Simulation summary

## Mn2RhIr (#139)
DFT (r2SCAN) results
ε_2 at 3 eV excluding the intraband (Drude) term: 26
ε_2 at 5 eV excluding the intraband (Drude) term: 6.4

## Fe3Co2 (#139)
DFT (r2SCAN) results
ε_2 at 3 eV excluding the intraband (Drude) term: 18
ε_2 at 5 eV excluding the intraband (Drude) term: 4.8

## ScAgGe (#62)
DFT (r2SCAN) results
ε_2 at 0.5 eV excluding the intraband (Drude) term: 14
ε_2 at 0.75 eV excluding the intraband (Drude) term: 16
ε_2 at 1 eV excluding the intraband (Drude) term: 23
ε_2 at 1.25 eV excluding the intraband (Drude) term: 24
ε_2 at 1.5 eV excluding the intraband (Drude) term: 29
ε_2 at 2 eV excluding the intraband (Drude) term: 27

## Sr2IrPt3Ge4 (#115)
DFT (r2SCAN) results
ε_2 at 0.5 eV excluding the intraband (Drude) term: 51
ε_2 at 0.75 eV excluding the intraband (Drude) term: 50
ε_2 at 1 eV excluding the intraband (Drude) term: 31
ε_2 at 1.25 eV excluding the intraband (Drude) term: 31
ε_2 at 1.5 eV excluding the intraband (Drude) term: 29
ε_2 at 2 eV excluding the intraband (Drude) term: 16